r²SCAN run on sigma-5 (310)[001] symmetric tilt grain boundary in fcc Al with Si impurity, one solute per 1.01 nm² of boundary area (remark: not checked against measurements) finished: free-surface segregation energy from a substitutional site in bulk Al (negative if bound) (solute left where the cleavage finds it) = -0.54 eV